According to r²SCAN+rVV10+SOC, V_Te in free-standing monolayer GaTe (remark: such values missed their lab check) has a charge-state transition level (0/-1) referenced to the VBM of 1.31 eV, a charge-state transition level (0/-1) under the CBM of 0.40 eV, an ε(0/-1) vs. vacuum of -4.09 eV, a charge-state transition level (-1/-2) referenced to the VBM of 1.92 eV, a charge-state transition level (-1/-2) under the CBM of -0.21 eV and an ε(-1/-2) vs. vacuum of -3.49 eV.
According to HSE06, the C interstitial (Cᵢ) in alpha-aluminum oxide [R3̄c] (remark: a lower state may be missing; the host's gap may be too narrow; this method missed its lab check) has a charge-state transition level (+4/+2) referenced to the VBM of 3.32 eV, a charge-state transition level (+4/+2) under the CBM of 4.79 eV, a charge-state transition level (+2/0) referenced to the VBM of 4.62 eV, a charge-state transition level (+2/0) under the CBM of 3.49 eV, a charge-state transition level (0/-1) referenced to the VBM of 4.87 eV and a charge-state transition level (0/-1) under the CBM of 3.24 eV.
At the r²SCAN+rVV10+SOC level, As on S's site in free-standing monolayer 1T-HfS2 (remark: such values missed their lab check) shows a charge-state transition level (+2/+1) referenced to the VBM of 0.11 eV, a charge-state transition level (+2/+1) under the CBM of 1.45 eV, an ε(+2/+1) vs. vacuum of -6.53 eV, a charge-state transition level (+1/0) referenced to the VBM of 0.28 eV, a charge-state transition level (+1/0) under the CBM of 1.28 eV and an ε(+1/0) vs. vacuum of -6.36 eV.
According to r²SCAN, Mn replacing Ga (Mn_Ga) in beta-gallium(III) oxide [C2/m] (at the Ga site with 6 O neighbors (average distance 2.00 Å), spin moment 3 μB in the +1 charge state and 4 μB in the 0 charge state) (remark: this method missed its lab check) has a charge-state transition level (+1/0) referenced to the VBM of 1.87 eV and a charge-state transition level (+1/0) under the CBM of 1.15 eV.
According to HSE06 + a hydrogenic model with r²SCAN's band mass, Hf replacing In (Hf_In) in indium(III) phosphide (remark: spin-orbit coupling matters here, and is left out; less sure for a partly filled d or f shell; this method missed its lab check) has a charge-state transition level (+1/0) referenced to the VBM of 1.42 eV and a charge-state transition level (+1/0) under the CBM of 0.00 eV.
According to DD-RSH-CAM, In replacing Zr (In_Zr) in HZO [P1̄] (ordered alloy) (remark: this method missed its lab check) has a charge-state transition level (+3/+2) referenced to the VBM of 0.44 eV, a charge-state transition level (+3/+2) under the CBM of 6.08 eV, a charge-state transition level (+2/+1) referenced to the VBM of 1.28 eV, a charge-state transition level (+2/+1) under the CBM of 5.23 eV, a charge-state transition level (+1/-1) referenced to the VBM of 1.62 eV and a charge-state transition level (+1/-1) under the CBM of 4.90 eV.
According to DD-r²SCAN, B replacing Mg (B_Mg) in magnesia (minimum-energy configuration at every charge state) (remark: not checked against measurements) has a charge-state transition level (+1/0) referenced to the VBM of 6.75 eV, a d(E_T − E_V)/dp, +1/0 level of -5 meV/GPa and a pressure derivative of the (+1/0) level depth below the conduction-band minimum of 70 meV/GPa.
At the HISS level, Ti replacing Ga (Ti_Ga) in gallium(III) arsenide (M_tot = 1 μ_B at q = 0, M_tot = 2 μ_B at q = -1) (remark: this method missed its lab check) shows a charge-state transition level (0/-1) referenced to the VBM of 1.18 eV and a charge-state transition level (0/-1) under the CBM of 0.54 eV. In experiments on GaAs (F-43m), the defect level above the valence band is 1.29 eV (for Ti, acceptor (-/0), substitutional on cation site).
According to DD-PBE0 on r²SCAN geometries, one excess Be atom in hydrogenated a-SiCN at 39 at.% H (ground-state site in each structural model, averaged over models) (remark: not checked against measurements; the glass is a bond-switching model) has a charge-state transition level (+2/0) referenced to the VBM of 2.13 eV.
At the DD-RSH-CAM level, the Zn interstitial (Znᵢ) in sellaite (magnesium fluoride) (remark: a lower state may be missing; the guest may have taken a host atom's site; the host's gap may be too wide; this method missed its lab check) shows a charge-state transition level (+2/+1) referenced to the VBM of 10.30 eV and a charge-state transition level (+2/+1) under the CBM of 3.90 eV.
At the HSE06 + a hydrogenic model with r²SCAN's band mass level, Y replacing Mo (Y_Mo) in 2H-molybdenum disulphide (remark: not checked against measurements) shows a charge-state transition level (0/-1) referenced to the VBM of 0.09 eV and a charge-state transition level (0/-1) under the CBM of 1.36 eV.
According to dielectric-dependent range-separated hybrid r²SCAN, interstitial Si inside the layer in free-standing monolayer 2H-WSe2 (remark: the same atoms are lower as another defect; such values missed their lab check) has a charge-state transition level (+1/0) referenced to the VBM of 0.27 eV, a charge-state transition level (+1/0) under the CBM of 2.31 eV, an ε(+1/0) vs. vacuum of -5.50 eV, a charge-state transition level (0/-1) referenced to the VBM of 2.65 eV, a charge-state transition level (0/-1) under the CBM of -0.08 eV and an ε(0/-1) vs. vacuum of -3.11 eV.